Compound; System; Functional; Result
the product complex of the gas-phase protolysis RuOF4 + (CH3)3CNH2 → RuO((CH3)3CNH)F3 + HF; singlet; ωB97X-D3(BJ); "Ru-F bond length (bond that breaks during the reaction) 3.77 Å; MBO of the Ru–F bond that breaks in the reaction 0.00; H-N bond length (bond that breaks during the reaction) 2.76 Å; MBO of the H–N bond that breaks in the reaction 0.00; d(Ru–N) for the bond formed by the reaction 1.80 Å; Mayer bond order of the new Ru–N bond made by the reaction 1.29"
bimolecular gas-phase exchange RuHF4 + BH3 → RuH2F3 + BH2F; -; ωB97X-D3(BJ); "R_Ru–F (reacting bond in reactant 1) 1.83 Å; first-reactant Mayer bond order for the Ru–F bond that undergoes reaction 0.88; first reactant's Hirshfeld charge on ruthenium 0.88 e; r(B-H) for the reacting bond of reactant 2 1.20 Å; Mayer bond order (MBO) of the reactive B–H bond in the second reactant 0.98; boron partial charge in reactant 2 (Hirshfeld scheme) 0.18 e"